{"compound": "Si4SnGe3", "space_group": "#6", "method": "PBEsol", "ΔH_mix relative to SiGe (Pm) and SiSn (Pm) [meV per atom]": 13.49}